DFT results

HSE predicts that Al5As4Sb in I-4 has a formation enthalpy of -0.56 eV/atom.

r²SCAN predicts that Pb2SiGe2 in R3m has a formation enthalpy of 0.27 eV/atom.

r²SCAN gives MgCu2SiS2TeSe in Cc a formation enthalpy of -0.50 eV/atom.

mBEEF gives Ni2Cu4SnBi7 in Pm (remark: doubtful: it includes the strain energy of another functional's geometry) a formation enthalpy of 0.06 eV/atom.

GGA-PBEsol gives rocksalt germanium monosulfide a formation enthalpy of -0.27 eV/atom. Experimentally, GeS (orthorhombic, Pnma) has a formation enthalpy of -69 kJ/mol.

GGA-PBEsol predicts that K2MoOCl5 (potassium oxopentachloromolybdate(V)) in I4mm has a formation enthalpy of -1.60 eV/atom.

r²SCAN gives Ag4Y3SbO4S4 in I4mm a formation enthalpy of -1.82 eV/atom.

AM05 predicts that TaNi2Al5 in I4/mmm (remark: doubtful: it includes the strain energy of another functional's geometry) has a formation enthalpy of -0.48 eV/atom.

GGA-PBEsol gives RbScGaF7 in Imma a formation enthalpy of -3.21 eV/atom.

LDA predicts that Co4RuNi in P-6m2 has a formation enthalpy of 0.09 eV/atom.

optPBE-vdW gives TaV2Mo2Si10 in I4/mmm (remark: doubtful: it includes the strain energy of another functional's geometry) a formation enthalpy of -0.29 eV/atom.

mBEEF predicts that C10H10Cl2N2Pd in C2/m (remark: doubtful: it includes the strain energy of another functional's geometry) has a formation enthalpy of -0.16 eV/atom.